α-cristobalite SiO2(101) with 4.9 single silanols per nm², reaction O-HfCl3* + MeNH2 → O-HfCl2(NHMe)* + HCl (co-reactant's ligand exchange; following O-H* + HfCl4 → O-HfCl3* + HCl; the grafted Hf is bonded to one O and one OH of the surface), 1.63 nm² cell
functional: r²SCAN+rVV10
remark: the saddle may be that of another motion
d(H–Cl) at the TS (bond formed): 1.29 Å
d(Hf–N) at the TS (bond formed): 2.01 Å
TS bond length of the N–H bond that is cleaved: 2.85 Å
TS bond length of the Hf–Cl bond that is cleaved: 5.14 Å
lower bound on the imaginary frequency of the transition state: 58 cm⁻¹